Computed values

orthorhombic Pt₅Ga₂ (No. 72) by r²SCAN => volume per atom 15 Å³/atom
monoclinic Ir₂BeSi (No. 4) by r²SCAN => volume per atom 12 Å³/atom
rhombohedral RhOs₃Te₈ (No. 148) by r²SCAN => volume per atom 22 Å³/atom
tetragonal Li₃₁GdPO₈Cl₁₅ (No. 99) by r²SCAN => volume per atom 14 Å³/atom